## Zn adatom on Ru(0001) precovered with 15.7 Zn atoms per nm², 1.59 nm² cell
rev-vdW-DF2 results
shortest adsorbate-surface Zn-Zn bond length: 2.58 Å